According to HSE06 hybrid DFT, amorphous indium zinc oxide (In:Zn = 1:2 in atomic ratio) with interstitial hydrogen (model 5 (156 atoms/cell)) (remark: a learned potential made the glass; not checked against measurements; the RPA puts such levels lower in energy; the trap may ionise in a larger cell) has an energy of the conduction band minimum relative to the (+1/-1) transition level, between each charge state's most favourable site of -0.79 eV.
At the DD-PBE0 level, the F-for-O substitution in amorphous Ga-Zn oxide with 1 Ga to every 1 Zn (O site with Ga–O = 1.89 Å and Zn–O = 1.94, 1.97, 2.05 Å before defect formation) (remark: a learned potential made the glass; not checked against measurements; one site in one model; includes a lasting rearrangement of the glass) shows a (+/-) charge transition level below the CBM of 0.63 eV.